Simulation summary

δ-Al3Ni2 (P-3m1), +0.8% uniaxial strain along [0001] by EAM (force field) -> strain energy E_s 0.269 meV/atom, uniaxial stress σ (positive in tension) 0.672 GPa
Pb1 S1 Se1 Zn1 (P3m1, #156), +1.5% [1-100] uniaxial strain, lateral dimensions fixed by PBE+D3(BJ) -> strain energy E_s 1.290 meV/atom, uniaxial stress σ (positive in tension) 1.142 GPa
As1 Cd2 Cl1 (P3m1, #156), +2.4% biaxial strain parallel to (0001) by PBE -> strain energy E_s 7.679 meV/atom, average of the two in-plane principal stresses (tension taken as positive) 1.681 GPa
rock-salt TaC (Fm-3m), -3% uniaxial strain along [111], other dimensions held by PET-OMat-S (machine-learned potential) -> strain energy E_s 16.32 meV/atom, uniaxial stress σ (positive in tension) -15.90 GPa
Ge1 Hf1 O8 Si1 Zr1 (I-4m2, #119), -3% axial strain in the [110] direction by PBE -> strain energy E_s 4.865 meV/atom, uniaxial stress σ (positive in tension) -4.295 GPa
Rh1 Ru2 (C2/c, #15), +1.2% axial strain in the [001] direction by PET-OMat-S (machine-learned potential) -> strain energy E_s 2.112 meV/atom, uniaxial stress σ (positive in tension) 3.988 GPa
Br1 Ga1 S1 (Pmmn, #59), -3.6% [010] uniaxial strain, lateral dimensions fixed by LDA -> strain energy E_s 8.666 meV/atom, uniaxial stress σ (positive in tension) -3.738 GPa
As2 Bi1 O10 Sb1 (P-1, #2), -2% biaxial strain parallel to (100) by WC -> strain energy E_s 3.849 meV/atom, average of the two in-plane principal stresses (tension taken as positive) -2.184 GPa
Cd3 In2 O8 Sn1 (Cm, #8), +1.6% biaxial strain parallel to (010) by PBEsol -> strain energy E_s 2.699 meV/atom, average of the two in-plane principal stresses (tension taken as positive) 2.025 GPa
As2 Ga1 In1 (Cm, #8), (001)-plane biaxial strain: -3%, cell clamped out of plane by PBEsol (remark: doubtful) -> strain energy E_s 22.77 meV/atom
Ag2 S4 Sn1 Zn1 (I-42m, #121), under +5.4% shear between [110] and [001] by PBE -> strain energy E_s 5.441 meV/atom, shear stress τ 1.367 GPa
Cd3 S1 Te2 (I-4m2, #119), -1% biaxial strain parallel to (100) by r2SCAN -> strain energy E_s 1.657 meV/atom, average of the two in-plane principal stresses (tension taken as positive) -0.703 GPa